Rh5Sr2Zn5 [Pmmm, orthorhombic]; SOGGA11; mean density of states in a window of roughly ±0.4 eV centred on E_F 0.608 states/eV per atom